First-principles data

[ωB97M-V/SMD//B3LYP-D4] second transition state in the aqueous cleavage of the Si-C bond of SiF3-CH2F (a cluster model of a low-k film, as made or after a plasma) by HF, 3 further explicit waters, etchant at 1 mol/L, associative path; at this point: Si-C breaks and H transfer: Wiberg bond order (WBO) of the silicon–carbon bond to the leaving group = 0.34, charge of the central Si in Knizia's intrinsic atomic orbital scheme = 1.97 e, partial charge on the leaving carbon from intrinsic atomic orbital analysis = -0.41 e
[ωB97M-V/SMD//B3LYP-D4] the third transition state in the aqueous oxidation of the Si-C bond of SiF3-CH2SiH3 (a cluster model of SiC or SiCO) by H2O2 with F⁻, 3 further explicit waters, etchant at 1 mol/L, its parts already together, multistep oxidation; at this point: C-O forms, Si-C breaks and O-O breaks (remark: probably too high, as this functional overestimates saddles with a long O-O bond): Wiberg bond order (WBO) of the silicon–carbon bond to the leaving group = 0.51, charge of the central Si in Knizia's intrinsic atomic orbital scheme = 1.91 e, partial charge on the leaving carbon from intrinsic atomic orbital analysis = -1.02 e
[ωB97M-V/SMD//B3LYP-D4] intermediate of NH2O⁻-mediated Si-C bond cleavage in Si(OSiH3)2(OH)-CH3, a cluster model of low-k organosilicate glass, in aqueous solution, 3 further explicit waters, etchant at 1 mol/L, associative path; at this point: adduct: Wiberg bond order (WBO) of the silicon–carbon bond to the leaving group = 0.70, charge of the central Si in Knizia's intrinsic atomic orbital scheme = 1.69 e, partial charge on the leaving carbon from intrinsic atomic orbital analysis = -0.89 e
[ωB97M-V/SMD//B3LYP-D4] second transition state in the aqueous cleavage of the Si-C bond of SiF3-CH2Si(OH)3 (a cluster model of SiC or SiCO) by water, 3 further explicit waters, in pure water, associative path; at this point: Si-C breaks and 2 H transfers: Wiberg bond order (WBO) of the silicon–carbon bond to the leaving group = 0.56, charge of the central Si in Knizia's intrinsic atomic orbital scheme = 1.94 e, partial charge on the leaving carbon from intrinsic atomic orbital analysis = -1.15 e